1. F + Cs system (two neutral atoms in free space), lowest electronic state found, positive when Cs carries the partial positive charge: scalar-relativistic r2SCAN permanent dipole moment (PDM) at R = 0.2 Å 3.44 D, permanent dipole moment (PDM) at R = 0.25 Å 2.41 D, permanent dipole moment (PDM) at R = 0.3 Å 3.43 D, permanent dipole moment (PDM) at R = 0.35 Å 1.91 D, permanent dipole moment (PDM) at R = 0.4 Å -0.98 D, permanent dipole moment (PDM) at R = 0.45 Å -0.76 D
2. InCl3 adsorbed on a bare CoSi2(111) slab with a Si-Co-Si surface trilayer, coverage 0.91 × 10¹⁴ cm⁻², molecular state: r2SCAN+rVV10 (remark: at best metastable, as a reacted form is lower in r2SCAN+rVV10) adsorption-induced deformation energy of the surface 0.19 eV, adsorbate deformation energy 2.40 eV, adsorbate-slab interaction energy, excluding deformation energies -5.27 eV, nonlocal vdW term of the adsorption energy -0.48 eV, zero-point energy change upon adsorption (ΔZPE) 0.02 eV, largest harmonic wavenumber of the adsorbed species 403 cm⁻¹
3. reaction Rh(hfac)(CO)2(g) + 1/2 H2(g) + 2 O2(g) → Rh(s) + CF3CHO(g) + CF2O(g) + 2 CO2(g) + 2 CO(g) + HF(g), hfac: hexafluoroacetylacetonate: r2SCAN+rVV10//rev-vdW-DF2 (remark: this method missed its lab check, putting depositions too far uphill) ΔE_el for the reaction -6.39 eV, reaction free energy at 200 °C with each gas at 1 bar -9.15 eV, reaction free energy at 300 °C with each gas at 1 bar -9.71 eV, reaction free energy at 400 °C with each gas at 1 bar -10.25 eV
4. α-cristobalite SiO2 (101) with silanol number α_OH = 4.9 nm⁻² (single silanols), C atom (in a molecule with no bond to the surface; bonded to H and 2 C) of intact adsorbed 2,2,6,6-tetramethyl-3,5-heptanedione (enol), surface concentration Γ = 0.61 nm⁻²: r2SCAN+rVV10 C–H bond length 1.08 Å, C-C bond length (min) 1.37 Å, d_max(C–C) 1.42 Å, vertical distance above the highest heavy atom of the adsorbate-free surface 2.4 Å